Calculated properties

r2SCAN+rVV10 run on TlMgAlCl6 [No. 149] finished: distance to the next valence band = 0.61 eV
r²SCAN run on Fe3IrPt4 [No. 51] finished: mean Bader basin volume (Fe) = 10.0 Å³, mean Bader basin volume (Ir) = 15.7 Å³, mean Bader basin volume (Pt) = 16.9 Å³
r2SCAN+rVV10 run on C10H13BrO4S [P-1] finished: hole mass (at 14° from the normal to the ac plane) = 5.9 m_e, hole mass (at 8° from a) = 7.3 m_e, hole mass (at 12° from c) = 26 m_e
r²SCAN run on Pd3Zn [Pm-3m] finished: mean Bader charge (Pd) = -0.19 e, mean Bader charge (Zn) = 0.58 e
r²SCAN run on La4Pd12Ge [No. 229] finished: reflectance (450 nm) = 49 %, reflectance (550 nm) = 46 %, reflectance (633 nm) = 43 %, reflectance (650 nm) = 42 %
r2SCAN shifted to the HSE06 gap with spin–orbit coupling run on Bi3O3(PO4) [C2/m] finished: refractive index at 589 nm (along b) = 2.26, refractive index at 589 nm (at 5° from a) = 2.35, refractive index at 589 nm (nearly perpendicular to the ab plane) = 2.36
r2SCAN+rVV10 run on C13H9ClFNO [No. 9] finished: volume = 10.5 Å³/atom
r²SCAN run on Sr3Pd2Cu [No. 62] finished: states at the Fermi level per eV per atom of its element (Sr 4d) = 0.54, states at the Fermi level per eV per atom of its element (Pd 4d) = 0.12, states at the Fermi level per eV per atom of its element (Cu 3d) = 0.089